{"formula": "Ru monomer on Cu(100) with a quarter of the first-layer atoms replaced by Ti", "xc": "DFT (PBEsol)", "remark": "the same calculation in r2SCAN+rVV10 missed its lab check on metal adatoms; the added element's arrangement is assumed; one such structure, met by chance", "adsorption energy from the isolated gas-phase atom, surface-incorporated or rearranged configuration [eV]": -6.955}